{"formula": "Rb2AcYS4", "sg": "P2/m, No. 10", "xc": "DFT-r2SCAN", "cell volume per atom [Å^3/atom]": 30.3}